Calculated properties

| Compound | Case | Theory | Remark | Result |
|---|---|---|---|---|
| InGaZnO4 (R3m) with Si on 25% of the Zn sites (3.1×10²¹ cm⁻³) | crystal with Ga and Zn in separate layers, periodic array of neutral dopants, at the undoped r2SCAN lattice, no spin-orbit coupling | TASK on r2SCAN geometries | not checked against measurements | folding-corrected band slope dE/dk at the Fermi surface relative to the undoped band's 0.91; spectral weight of the band crossing EF after unfolding 77 %; fraction of the band's weight on silicon at the Fermi surface 1.6 %; wavefunction weight of the undoped band on the replaced atom at kF 1.9 % |
| 2H-WS2:P (P63/mmc, [P] = 7.7×10²⁰ cm⁻³, 2.08% of S sites) | bulk layered crystal, periodic array of neutral dopants, at the undoped r2SCAN+rVV10 lattice, no spin-orbit coupling | TASK on r2SCAN+rVV10 geometries | not checked against measurements | folding-corrected band slope dE/dk at the Fermi surface relative to the undoped band's 0.96; spectral weight of the band crossing EF after unfolding 84 %; fraction of the band's weight on phosphorus at the Fermi surface 6.2 %; wavefunction weight of the undoped band on the replaced atom at kF 0.7 % |
| 4H-SiC (P63mc) at a substitutional Te doping level of 3.8×10²⁰/cm³ (0.781% of Si lattice sites) | periodic array of neutral dopants, site beside 4 C (hexagonal), at the undoped r2SCAN lattice, site symmetry 3m, no spin-orbit coupling | LAK on r2SCAN geometries | not checked against measurements; another form is close in energy, and other methods may prefer it | zone-folding-corrected conduction-band group velocity relative to the undoped band's, at the Fermi level that one electron per dopant would give 0.93; conduction-band spectral weight after unfolding, at the energy one electron per impurity atom would reach 89 %; tellurium admixture in the conduction band at the level reached if each dopant gave one electron 3.2 %; projected weight of the undoped conduction band on the atom to be replaced, at the level one electron per dopant would reach 0.6 % |
| Sn-doped GaAs (F-43m, 6.9×10²⁰ cm⁻³, 3.12% of Ga sites substituted) | periodic array of neutral dopants, at the undoped r2SCAN lattice, no spin-orbit coupling | TASK on r2SCAN geometries | not checked against measurements; the mass is rough, as the band is strongly mixed | folding-corrected band slope dE/dk at the Fermi surface relative to the undoped band's 0.91 |